First-principles data

| Formula | Space group | System | Functional | Remark | Result |
|---|---|---|---|---|---|
| m-phase HfO2(001) contacted on both sides by Ti3AlC(001) | - | added Si atom (bonded to 4 O at 1.63 to 1.67 Å; 2.9 Å into the monoclinic HfO2(001) from the electrode's outer plane) at Si on Hf's site (2.9 Å into the monoclinic HfO2(001) from the electrode's outer plane) in a stack | r2SCAN | one small model of the interface; the stack's own moments are left out | Bader charge of Si (ground state) 3.31 e; gain of electrons on the atom with a core hole (in the bands within about 1 eV of the Fermi level) 0.05 |
| [SnI(H2O)5]+ in water | - | pentagonal pyramidal, singlet | B3LYP-D4/C-PCM with no outer waters | a structure keeps a stray imaginary mode | O-H bond length of the most positive H 0.972 Å; zero-point energy 311.6 kJ/mol; coordination number of Sn 6 |
| bilayer of H-WSeTe (Se-W-Te from the bottom) on H-WSeTe (Te-W-Se from the bottom) in AbA CbC stacking | - | registry given bottom first, anions in caps | rev-vdW-DF2 | not checked against measurements | valence band maximum relative to the vacuum above -4.339 eV; conduction band minimum relative to the vacuum above -3.502 eV |
| 4H-silicon carbide | #186 | beryllium substitutional on silicon paired with hydrogen in an interstitial position (Be_Si–H_i), 4H polytype, charge 0, spin 1/2, on the quasi-cubic site of Si, about C1 symmetry, nucleus: H with 1 C at 1.08 Å, part of the defect, 2.45 Å from the atom with the most spin | HSE06 | - | principal ¹H hyperfine value (smallest in size) -0.18 MHz; principal ¹H hyperfine value (middle in size) -2.51 MHz; principal ¹H hyperfine value (largest in size) 5.09 MHz |
| bare α-Al2O3(0001) | - | reaction SiCl3* → SiCl2* + Cl* (further dissociation; following Si2Cl6 → SiCl3* + SiCl3*; the grafted Si is bonded to one O of the surface; SiCl3 = trichlorosilyl), 1.37 nm² cell | HSE06-D3(BJ)//r2SCAN+rVV10 | not checked against measurements; the initial surface has a lower form | reaction energy -1.90 eV |
| the reaction Si(CH3)3(OCH(CH2N(CH3)2)(CH3))* → dmap* + Si(CH3)3* on Ni(111) | - | dmap: 1-dimethylamino-2-propoxide | RPBE//rev-vdW-DF2 | not checked against measurements | reaction energy (each species adsorbed separately) 0.38 eV |
| hydroxylated rutile SnO2(110), with 4.7 terminal OH and 4.7 bridging OH per nm² | - | O atom (in HOZn; bonded to H and Zn; accepting an H bond from O) of the adsorbed product of the step O-ZnEt* + H2O → O-Zn(OH)* + C2H6 (earlier: ZnEt2 binds at O-H and loses Et as C2H6), coverage 0.78 per nm² | r2SCAN+rVV10 | the product may have lower forms | bond length O-H 0.96 Å; bond length O-Zn 1.80 Å; hydrogen-bond length from H to its acceptor (accepted from O) 2.13 Å; height above the adsorbate-free surface's top heavy atom 2.0 Å |
| (101) face of alpha-cristobalite SiO2 with 2.4 O-bound trimethylsilyl groups and 2.4 OH groups per square nanometre | - | C atom (in a molecule with no bond to the surface; bonded to H, C and N; 0.5 Å above the adsorbate-free surface's top heavy atom) of intact adsorbed imidazole, coverage = 0.61/nm2 | HSE06 ΔSCF on r2SCAN+rVV10 geometries | its lab check passed, but had no case like this; one of several forms of this termination | core-level C 1s binding energy (from the vacuum level of the adsorbate-free surface, calibrated to one measured line) 290.78 eV |
| amorphous In-Ga-Zn-O (In:Ga:Zn = 1:4:1) | - | O atom (neighbours Ga at 1.90 Å (which has 4 O), Ga at 1.99 Å (5 O), In at 2.14 Å (6 O), In at 2.60 Å (5 O); 2.51 Å from the defect) at an O vacancy (charge 0; the missing O was bonded to 1 In and 2 Ga; nearest metals Ga at 1.3 Å, In at 1.9 Å, Ga at 2.0 Å, Zn at 3.3 Å and Ga at 3.4 Å) | r2SCAN ΔSCF | not checked against measurements; a learned potential made the glass | core-level O 1s binding-energy shift (relative to its element's mean in the defect-free film) -0.05 eV |
| amorphous In-Ga-Zn-O (In:Ga:Zn = 5:1:6) | - | Zn atom (bonded to 5 O at 1.89 to 2.35 Å), no defects, quench #7 | r2SCAN | such values missed their lab check; a learned potential made the glass | quadrupole coupling C_Q of ⁶⁷Zn -29.6 MHz; field-gradient asymmetry η 0.58 |
| clean, distorted cubic TaN(100) surface | - | N atom (bonded to 3 Si, and to Ta of the surface) of intact adsorbed trisilylamine, coverage = 0.65/nm2 | r2SCAN ΔSCF on r2SCAN+rVV10 geometries | its lab check passed, but had no case like this; the thin slab distorts; the surface is metastable, as it has a lower form; the slab is probably too thin, so it may be 0.4 eV off; at best metastable, as a reacted form is lower; a bond of the surface opens | core-level N 1s binding energy (from the Fermi level, calibrated to one measured line) 398.52 eV; core-level N 1s binding-energy shift (relative to the substrate's own line) 0.10 eV; initial-state part of the N 1s shift (relative to the substrate's own line) -0.93 eV; final-state (screening) part of the N 1s shift (relative to the substrate's own line) 1.03 eV |
| gold (Au) | #225 | vacancy-mediated lithium diffusion, substituting for Au, as a complex with a vacant Au site | r2SCAN | not checked against measurements | migration barrier (in all three dimensions) 0.53 eV; top of the highest hop in which the guest moves (above the lowest guest-vacancy pair) 0.36 eV; solute-vacancy binding energy (positive if they attract) -0.02 eV |
| a-Si2N2O with coverages of 1.7 nm⁻² for NH2, 3.4 nm⁻² for OH and 3.4 nm⁻² for NH | - | etch step (*NH)2(*O)SiF + HCl(g) → (*NH)2SiClF + *OH (HCl breaking the Si-O back bond), site: Si, initial bonds (Å): F 1.59, O 1.64, N 1.69, N 1.71, bond broken: 1.64 Å, cell area: 1.18 nm² | rev-vdW-DF2//r2SCAN+rVV10 | not checked against measurements; its edge-sharing tetrahedra may be unusually reactive; one patch of a glass that a learned potential made; one site of one small amorphous model; the surface is metastable, as it has a lower form | reaction energy (from the separated reactants to the product) -0.15 eV |
| diamond cubic silicon | #227 | substitutional platinum paired with substitutional selenium (Pt_Si–Se_Si), M_tot = 1 μ_B at q = +1, M_tot = 2 μ_B at q = 0 | HSE06 | the spin is unsure; such values missed their lab check | emission width at 0 K (electron capture at charge +1) 0.11 eV; emission width at 0 K (hole capture at charge 0) 0.12 eV |
| Ga-Zn-O in the amorphous phase (Ga:Zn at. ratio 2:1) | - | O atom (bonded to 2 Ga and 1 Zn; 2.70 Å from the defect) at interstitial H (charge -1; as a hydroxyl; nearest metals Ga at 2.4 Å, Zn at 2.6 Å, Zn at 2.7 Å, Zn at 3.1 Å and Ga at 3.2 Å) | HSE06 on r2SCAN geometries | such values missed their lab check; a learned potential made the glass; metals trap two of the electrons; the sign means little, as η is near 1 | quadrupole coupling C_Q of ¹⁷O 5.60 MHz |
| near-interfacial O_i defect in a heterostructure of a-Al2O3 on bixbyite In2O3(001) | - | 2.7 Å into the amorphous Al2O3 from interface 2, bonded to 1 Al + 1 In + 1 O at charge +2, bonded to 3 Al at charge -2 | HSE06 | one site in one model; a metastable level; its depth differs with its charge; this method missed its lab check | transition level above valence band of bixbyite In2O3 (+1/0) 1.00 eV; transition level below conduction band of bixbyite In2O3 (+1/0) 1.60 eV; transition level above valence band of amorphous Al2O3 (+1/0) 0.65 eV; transition level below conduction band of amorphous Al2O3 (+1/0) 4.79 eV |